DFT results

crystal; space group; case; theory; result
Al5C3N; P6_3mc; (0001) in-plane biaxial strain of +2%; r2SCAN meta-GGA; "lowest q = 0 optical phonon frequency ν_opt (minus sign if imaginary) 82.74 cm-1; mean high-frequency relative permittivity 6.609; long-wavelength index of refraction (isotropic average) 2.571"
CrMoV2; Fm-3m; +0.75% strain applied along the [110] axis; DFT (PBEsol); lowest q = 0 optical phonon frequency ν_opt (minus sign if imaginary) 241.6 cm-1
AuY4Zn; P4/mmm; -; HSE06 hybrid DFT; lowest q = 0 optical phonon frequency ν_opt (minus sign if imaginary) 48.52 cm-1
KO4TaTl2; Cm; (001) in-plane biaxial strain of -0.5%; DFT (PBEsol); "lowest q = 0 optical phonon frequency ν_opt (minus sign if imaginary) 22.64 cm-1; mean high-frequency relative permittivity 4.213; long-wavelength index of refraction (isotropic average) 2.053"
diamond (carbon); -; +1.12% shear, axes [001] and [110]; AIREBO (force field); lowest q = 0 optical phonon frequency ν_opt (minus sign if imaginary) 1623 cm-1
Br4Cs2InK; P2/m; pressurized to 4.5 GPa; DFT (PBEsol); "lowest q = 0 optical phonon frequency ν_opt (minus sign if imaginary) -26.79 cm-1; mean high-frequency relative permittivity 3.799; long-wavelength index of refraction (isotropic average) 1.949"
ordered Sn0.25Ge0.75S2; P-4; -; PET-MAD-S 1.6 (machine-learned potential); "lowest q = 0 optical phonon frequency ν_opt (minus sign if imaginary) 62.53 cm-1; Tr(κL)/3 at 300 K 4.212 W/mK; lattice thermal conductivity κ⊥ (normal to c) at 300 K 3.827 W/mK; lattice thermal conductivity in the c direction at 300 K 4.983 W/mK; Tr(κL)/3 at 300 K with zero isotopic mass variance 4.293 W/mK"
KTaF6 (potassium hexafluorotantalate); Fm-3m; -; HSE06 hybrid DFT; lowest q = 0 optical phonon frequency ν_opt (minus sign if imaginary) 21.32 cm-1
ordered Ga0.25Al0.75N; C2/m; (001) in-plane biaxial strain of -2%; r2SCAN meta-GGA; "lowest q = 0 optical phonon frequency ν_opt (minus sign if imaginary) 226.5 cm-1; Tr(κL)/3 at 300 K 32.02 W/mK; Tr(κL)/3 at 300 K with zero isotopic mass variance 32.30 W/mK"
Sr2ScSbO6; R-3; -; SevenNet-0+D3(BJ) (machine-learned potential); lowest q = 0 optical phonon frequency ν_opt (minus sign if imaginary) 35.90 cm-1
CsMgBiBr6; P312; -; DFT (PBEsol); "lowest q = 0 optical phonon frequency ν_opt (minus sign if imaginary) 25.86 cm-1; mean high-frequency relative permittivity 3.359; long-wavelength index of refraction (isotropic average) 1.833; linear birefringence (e-ray index minus o-ray index) -0.198"
alpha-oxygen; -; pressurized to 3 GPa; rVV10; lowest q = 0 optical phonon frequency ν_opt (minus sign if imaginary) 46.76 cm-1
PtSc3Si2Zn3; P-62m; -; PET-MAD-S 1.6 (machine-learned potential); lowest q = 0 optical phonon frequency ν_opt (minus sign if imaginary) 109.7 cm-1
La2CrMoO8; C2; +3% uniaxial strain along [001], other dimensions held; DFT (PBEsol); lowest q = 0 optical phonon frequency ν_opt (minus sign if imaginary) -28.26 cm-1
Ag9Li; P4/mmm; -; r2SCAN meta-GGA; lowest q = 0 optical phonon frequency ν_opt (minus sign if imaginary) 29.81 cm-1
Al2C4Ti3W3; P3m1; -; PET-MAD-S 1.6 (machine-learned potential); lowest q = 0 optical phonon frequency ν_opt (minus sign if imaginary) 55.45 cm-1